DFT results

formula; system; theory; remark; Al 2p3/2 BE shift from the substrate signal [eV]; initial-state contribution to the Al 2p3/2 core-level shift relative to the substrate peak [eV]; Al 2p3/2 core-level shift from the substrate line (final-state part only) [eV]
bare, unpassivated (0001) surface of the α polymorph of Al2O3; "surface Al atom (bonded to 4 O, and to Cl of the adsorbate; 0.8 Å above the adsorbate-free surface's top heavy atom) beside reacted WOCl4 (split into Cl2OW (on Al and O) and 2 × Cl (on Al)), coverage 0.73 per nm²"; r²SCAN ΔSCF on r²SCAN+rVV10 geometries; "its lab check passed, but had no case like this; other products may be lower"; 0.09; -0.10; 0.19